{"compound": "Na2Mn(SO4)2", "space_group": "C2/c", "method": "r2SCAN+U", "EFG V_zz (Na) [×10²¹ V/m²]": 0.96, "EFG asymmetry parameter η at the Na site": 0.90, "unsigned quadrupole coupling constant (QCC) of Na [MHz]": 2.41, "max. NQR freq. (Na) [MHz]": 1.36, "EFG V_zz (Mn) [×10²¹ V/m²]": 3.95, "EFG asymmetry parameter η at the Mn site": 0.01}
{"compound": "LaRhIrO6", "space_group": "P-31c", "method": "r2SCAN shifted to the HSE06 gap", "refractive index perpendicular to the c axis at 589 nm": 0.76, "n (E ∥ c, λ = 589 nm)": 2.00}
{"compound": "Zr3Mn2Si3", "space_group": "Cmcm", "method": "DFT-r2SCAN", "cell volume per atom [Å³/atom]": 16.7}
{"compound": "La4IrGe3", "space_group": "Pmm2", "method": "DFT-r2SCAN", "C11 [GPa]": 91.8, "C12 [GPa]": 54.6, "C13 [GPa]": 64.0, "C22 [GPa]": 109, "C23 [GPa]": 55.7, "C33 [GPa]": 87.5}